Calculated properties

At the AM05 level, Al4 Co2 Rh1 in R-3m, #166 shows a calculated band-gap energy of 0.00 eV. At the WC level, As1 Mg1 P1 Si1 in I212121, #24 shows a volume of 22.2 Å³ per atom. At the r2SCAN+SOC level, Co1 La1 Zn1 in P-6m2, #187 (using the LaIrZn cell parameters) (remark: doubtful: the cells may be in different spin or electronic states, so their differences needn't come from the stated change) shows a N(E) within ~0.2 eV of E_F of 1.027 states/eV per atom. At the GGA-PBEsol level, C3 Hf2 Mo1 in P-3m1, #164 shows a N(E) within ~0.2 eV of E_F of 0.240 states/eV per atom, a G_H of 204.9 GPa, an isotropic Young's modulus in the Voigt–Reuss–Hill (VRH) scheme of 496.0 GPa, an elastic stiffness c11 of 544.5 GPa, an elastic stiffness c12 of 141.6 GPa and an elastic stiffness c13 of 166.6 GPa. According to r²SCAN, Al1 Ga1 I8 Li2 in C2, #5 (ε_[001] = +1.5%, uniaxial) has a calculated smallest direct gap of 3.159 eV. At the optPBE-vdW level, SO3 (sulphur trioxide) in P21/c, #14 shows a calculated smallest direct gap of 5.028 eV. At the r²SCAN level, Ge1 Si1 Sn1 in P3m1, #156 (+2% (0001) biaxial strain) shows a N(E) within ~0.2 eV of E_F of 0.037 states/eV per atom, a strain energy E_s of 9.159 meV per atom and a mean in-plane normal stress in the tension-positive convention of 2.751 GPa. According to r²SCAN, Ni1 Si1 Zr1 in P4/nmm, #129 has a unit-cell edge length a of 3.766 Å, a cell parameter along the c axis of 6.380 Å, a mass density of 6.533 g/cm^3 and an average nearest-neighbor distance ⟨d_NN⟩ of 2.493 Å.